DFT results

At the r2SCAN+rVV10 level, the reaction Si-O + CH3OH → Si-OCH3 + H-O of one molecule with one Si-O bond in amorphous SiO2 with one OH group per six Si atoms (Si36O75H6 model) (at the top of the barrier, for one 1.63 Å bond picked for a low TS, first shell of attacked Si: 4 O, of leaving O: 2 Si, angle at that O: 138°) (remark: the glass is a bond-switching model) shows a Bader charge of the attacked Si of 3.26 e, a Bader charge of the leaving O of -1.55 e, a Bader charge of the molecule's O of -1.34 e and a Bader charge of the transferred H of 0.66 e.
According to r2SCAN+rVV10, the reaction Si-Si + HCl → Si-Cl + H-Si of one molecule with one Si-Si bond in silicon (amorphous, hydrogenated, 10 at.% H, cell formula H12Si108) (at one 2.29 Å bond picked as typical, with the attacked Si bonded to 1 H and 3 Si, and the leaving Si to 4 Si at angles of 103°, 113° and 123° to the bond, in the product) (remark: a learned potential made the glass; other bonds change too; the attacked bond doesn't fully break) has a Bader charge of the attacked Si of 0.76 e, a Bader charge of the leaving Si of -0.09 e, a Bader charge of the molecule's Cl of -0.72 e and a Bader charge of the transferred H of -0.74 e.